Task: estimate the DFT-PBEsol result for Re6 cluster on Cu(100) (unreacted with the surface) (remark: the same calculation in r2SCAN+rVV10 missed its lab check).
Answer: relative energy of the upright or heaped isomer with respect to the flat-lying isomer 0.65 eV

Q: What does RPBE on rescaled r2SCAN geometries give for one O atom captured by the C monovacancy in tantalum hemicarbide (space group No. 164) (O next to 6 Ta) (remark: not checked against measurements)?
A: The ZPE-uncorrected E_bind(O_i–vacancy) with attraction taken as positive is 2.37 eV and the energy released when the vacancy captures an interstitial O atom (positive if exothermic, with r²SCAN zero-point correction) is 2.42 eV.

Q: What does rev-vdW-DF2//r2SCAN+rVV10 give for the etch step *NH + HF(g) → F (on 1 Ti) + *NH-H (HF splitting its H-F bond) on TiN(111), with a full layer of NH in the places of the next N (0.93 nm² cell) (remark: not checked against measurements; a surface atom is also pulled from its site)?
A: The reaction energy from the separated reactants to the product is -0.29 eV.

Q: What does RPBE//rev-vdW-DF2 give for atomic F on Si-terminated tetragonal WSi₂(112) with 9.6 F per nm² preadsorbed (1.24 nm² cell) (remark: the same calculation in rev-vdW-DF2 missed its lab check on clean surfaces; the surface itself rearranges; may include a further rebuilding of the surface)?
A: The adsorption energy, with more negative values meaning stronger binding is -4.28 eV and the weakening of adsorption relative to the clean surface (positive if weaker) is 0.98 eV.

Task: estimate the r2SCAN on HSE06 geometries result for S_C in diamond (carbon) (charge +1, spin 1/2, about C3v symmetry, nucleus: C with 4 C at 1.53 to 1.54 Å, 3.82 Å from the atom with the most spin, mean of 3 alike).
Answer: Voronoi atomic spin population ρ 0.012 electrons

Q: What does RPBE//r2SCAN+rVV10 give for restructured a-Si₃N₄ bearing F and NH, with 3.4 HF nm⁻² adsorbed (1.16 nm² cell) (remark: a rebuilt layer, which a real surface needn't reach; one patch of a glass that a learned potential made)?
A: The change in the vacuum level from the unmodified surface, with potentials aligned deep in the slab is -0.37 eV.

Q: What does DD-r2SCAN give for the (Li_Zn–F_O) defect complex in IGZO (space group No. 10) (with its cations ordered, on the O site with 3 In + 1 Zn neighbours at a mean 2.12 Å, net spin 1 μB at charge +1 and 0 μB at charge 0, in a metastable form at charge +1) (remark: such values missed their lab check)?
A: The effective phonon energy at charge +1, +1/0 configuration coordinate is 30 meV, the Franck–Condon energy E_FC in final charge state 0, from the ground-state geometry of initial charge state +1 is 1.35 eV, the Huang–Rhys S of the final charge state 0 after a vertical transition at the geometry of charge state +1 is 36, the effective phonon energy at charge 0, +1/0 configuration coordinate is 34 meV and the full width at half maximum of the emission band at 0 K for electron capture at charge +1 is 0.55 eV.

Q: What does r2SCAN on r2SCAN+rVV10 geometries give for an O atom (in O2; bonded to O, and to Pd of the surface) of reacted O3 (split into O2 (on Pd) and O (on Pd)) on bare Pd(111) (coverage 0.95 per nm²) (remark: other products may be lower)?
A: The ground-state QTAIM charge of O is -0.29 e, the Bader charge on core-ionised O, counting the hole's positive charge is -0.27 e and the increase in the adsorbate's Bader electron population with the core hole (an overestimate of the charge transfer) is 0.91.

Q: What does a mean-field microkinetic model on RPBE//rev-vdW-DF2 (worse than guessing on published processes) give for Mo deposition on an Mo(111) substrate by thermal ALD with sequential exposures to MoO₂Cl₂ and then B₂H₆ (doses: 10 Pa for 2 s then 100 Pa for 10 s, with 5 s purges) (remark: this model missed its lab check; a real surface may go on oxidising; saturation is unsure, as dense layers rebuild the surface; no growth of Mo, with solid B6O favoured; that may be false, as this functional puts deposition too far uphill)?
A: The net areal density of Mo atoms added per cycle at 200 °C is 0.00 atoms/nm².

Q: What does HSE06 on r2SCAN geometries give for MgZnO₂ (Pmc21) with 6.25% of the Mg sites occupied by Zr (1.3×10²¹ cm⁻³) (ordered alloy, periodic array of neutral dopants, at the undoped r2SCAN lattice, no spin-orbit coupling) (remark: not checked against measurements)?
A: The number of free electrons donated by each dopant atom is 2 and the calculated E_g (undoped host) is 3.844 eV.

Q: What does PBEsol on r2SCAN geometries give for a vanadium dopant on an Al site in Ni₂Al₃ (space group No. 164) (the lowest of the inequivalent sites, rich limits set by the pure elements or spontaneous vacancies, ignoring other compounds) (remark: not checked against measurements)?
A: The V impurity formation energy in the Ni-rich limit, referenced to bulk V is 0.65 eV and the V impurity formation energy in the Al-rich limit, referenced to bulk V is 1.69 eV.

Q: What does r2SCAN+rVV10 give for a surface Hf atom (bonded to 3 O and 3 F, and to Cl of the adsorbate; 2.1 Å below the adsorbate-free surface's top heavy atom) beside intact adsorbed TiCl4 on fluorinated (1̄11) surface of monoclinic HfO₂ with 18.3 F atoms per nm² (coverage 0.76 per nm²) (remark: the surface is metastable, as it has a lower form; partly dissociated, with a bond stretched by over 18%; a bond of the surface opens)?
A: The shortest Hf–O bond length is 1.96 Å, the distance from Hf to its farthest bonded O neighbor is 2.15 Å, the shortest Hf–F bond length is 2.07 Å, the distance from Hf to its farthest bonded F neighbor is 2.24 Å and the length of the Hf-Cl bond to the adsorbed species is 2.46 Å.